Computed values

Formula	Space group	Case	Theory	Remark	Isotropic HFCC for lanthanum-139 [MHz]	Anisotropic ¹³⁹La hyperfine coupling constant b (A∥ = a + 2b) [MHz]
hexagonal lanthana	P-3m1	Y at the La position (Y_La), charge +1, spin 1/2, about C1 symmetry, nucleus: La with 7 O at 2.30 to 2.85 Å, 2.85 Å from the atom with the most spin	hybrid DFT (HSE06)	the isotropic part lacks core polarization	-21.6	8.90